At the DFT-r2SCAN level, Mg3Sb2As2P2 (Cmm2) (-0.5% uniaxial strain along [010]) shows a lattice parameter a of 8.724 Å, a unit-cell parameter b of 8.815 Å, a unit cell dimension c of 6.244 Å, a density ρ of 3.653 g cm⁻³, a mean nearest-neighbour (NN) spacing of 2.654 Å and a shortest bond length from As to its first coordination sphere of 2.690 Å.
According to DFT-PBE, CdIn2GeO6 (#187) (P = 16 GPa) has a lattice parameter a of 3.436 Å, a unit cell dimension c of 11.91 Å, a density ρ of 6.965 g cm⁻³ and a mean nearest-neighbour (NN) spacing of 1.969 Å.
At the DFT-r2SCAN level, In3P2As (#44) shows a lattice parameter a of 4.223 Å, a unit-cell parameter b of 12.67 Å, a unit cell dimension c of 5.971 Å, a density ρ of 5.004 g cm⁻³ and a mean nearest-neighbour (NN) spacing of 2.570 Å.
According to DFT-PBE, PtAu (P4/mmm) has a lattice parameter a of 2.841 Å, a unit cell dimension c of 4.140 Å, a density ρ of 19.48 g cm⁻³ and a mean nearest-neighbour (NN) spacing of 2.841 Å.
According to DFT-PBEsol, YLuTa2O8 (#3) (P = 1.5 GPa) has a lattice parameter a of 5.054 Å, a unit-cell parameter b of 5.349 Å, a unit cell dimension c of 5.232 Å, a density ρ of 8.905 g cm⁻³, a mean nearest-neighbour (NN) spacing of 1.970 Å and a shortest bond length from O to its first coordination sphere of 1.872 Å.
According to DFT-PBEsol, MnFe2Pd4Ni5 (#25) (biaxially strained by +2% in the (001) plane) has a lattice parameter a of 3.706 Å, a unit-cell parameter b of 3.744 Å, a unit cell dimension c of 10.80 Å, a density ρ of 9.818 g cm⁻³, a mean nearest-neighbour (NN) spacing of 2.559 Å and a shortest bond length from Ni to its first coordination sphere of 2.519 Å.
At the DFT-PBEsol level, CeAgSn (#186) shows a lattice parameter a of 4.770 Å, a unit cell dimension c of 7.335 Å, a density ρ of 8.425 g cm⁻³ and a mean nearest-neighbour (NN) spacing of 2.913 Å.
According to PBE+D3(BJ), trigonal Te (#154) (biaxially strained by -0.75% in the (0001) plane) has a lattice parameter a of 4.278 Å, a unit cell dimension c of 6.009 Å, a density ρ of 6.675 g cm⁻³, a mean nearest-neighbour (NN) spacing of 2.920 Å, a shortest bond length from Te to its first coordination sphere of 2.920 Å and a maximum first-shell Te–neighbour separation r_max of 2.920 Å. Experimentally, unstrained Te (A8, P3121) has a density of 6.23 g/cm³ (X-ray). Experimentally, unstrained Te (trigonal (A8), P3121) has a = 4.457, c = 5.927 Å.